Calculated properties

Q: What does r2SCAN give for interstitial H at the Si core of the Lomer edge dislocation in SiC (F-43m) (Burgers vector 1/2⟨110⟩, line along ⟨110⟩, glide plane (001), core structure: 5/7 ring, one defect per 12.3 Å of line) (remark: this method missed its lab check in Si; the crystal between the cell's cores is strongly sheared)?
A: The binding energy to the dislocation (positive if they attract, charge +1) is 2.23 eV.

Task: estimate the r2SCAN result for O on As's site at the Ga core of the 30° Shockley partial in gallium monoarsenide (F4̄3m, no. 216) (Burgers vector 1/6⟨112⟩, line along ⟨110⟩, glide plane (111), core structure: glide set, with its core atoms paired along the line, one defect per 16.0 Å of line) (remark: this method missed its lab check in Si; includes the potential of a charged line, which depends on the cell).
Answer: binding energy to the dislocation (positive if they attract, Fermi level 0.18 eV above the valence band) 0.95 eV and binding energy to the dislocation (positive if they attract, Fermi level 0.88 eV above the valence band) 0.82 eV

Task: estimate the HSE06 on r2SCAN geometries result for As on Si's site at the 90° Shockley partial in Si (Fd-3m) (Burgers vector 1/6⟨112⟩, line along ⟨110⟩, glide plane (111), core structure: glide set, with the double-period reconstruction, one defect per 15.4 Å of line) (remark: the same calculation in r2SCAN missed its lab check).
Answer: binding energy to the dislocation (positive if they attract, charge +1) 0.15 eV

Q: What does r2SCAN on PBEsol geometries give for the Mo vacancy at the 1/2⟨111⟩ screw dislocation in molybdenum (Im3̄m, no. 229) (dislocation with b = 1/2⟨111⟩ lying along ⟨111⟩, defect–image distance 8.1 Å along the line) (remark: this method missed its lab check in other metals)?
A: The binding energy to the dislocation (positive if they attract) is 1.01 eV.